Computed values

According to r2SCAN+rVV10, the etch step (*O)SiF3 + HF(g) + NH3(g) → *OH + NH3(g) + SiF4(g) (HF breaking the last Si-O back bond, with NH3 as the proton's relay; once the site has reacted with 2 HF) on α-cristobalite SiO2(101) with 4.9 F per nm² (1.63 nm² cell) (remark: this method missed its lab check on barriers; a barrierless path may exist; a higher saddle may lie on the way; the saddle covers only a later part of the step) has an Ea from the start of the path of 0.45 eV, an E(TS) − E(separated reactants) of -1.37 eV and an overall Ea (max. rise from any state to a later one, incl. desorption) of 1.64 eV.